Calculated properties

monoclinic As4S4 (arsenic monosulfide) in No. 15, (102) facet by r²SCAN+rVV10 → surface energy γ 0.19 J/m2
Zr5ZnSb2 in C2 by r²SCAN+rVV10 → total magnetic moment per atom 0.00 μ_B/atom
orthorhombic VOF3 (vanadyl trifluoride) in No. 44, (010) facet by r²SCAN+rVV10 → ionisation energy I at the semilocal level 10.24 eV, electron affinity (semilocal DFT) 6.99 eV
monoclinic Mg5Ag9 in No. 8 by r²SCAN → bulk elastic modulus 80 GPa
cubic Ba6Mg19Al4 in No. 216 by r²SCAN → formation energy -0.07 eV/atom
triclinic Na7AuSi4O12 in No. 1 by r²SCAN → bulk elastic modulus 58 GPa
monoclinic Pd5AgAu3In in No. 12 by r²SCAN → total magnetic moment per atom 0.00 μ_B/atom
Sc2AsP in Fd-3m, (100) surface by r²SCAN → electron work function 4.33 eV
trigonal VS2 (vanadium(IV) sulfide) in No. 157 by r²SCAN+rVV10 → ρ 3.60 g/cm^3, decomposition energy ΔEd (compound minus competing phases) 24 meV atom⁻¹, cohesion energy 4.74 eV/atom
hexagonal Pd2Bi3 (0001) surface in No. 194 by r²SCAN → surface energy γ 0.45 J/m2
orthorhombic Lu2NiSn6 (131) surface in No. 65, no spin by r²SCAN → electron work function 4.13 eV
Ge2O3 in R-3, N on O's site by the study of a defect (r²SCAN+rVV10, against HSE06's band edges, with one trapped carrier's self-interaction removed) → mid-gap defect formation energy in the most favourable chemical-potential limit 1.11 eV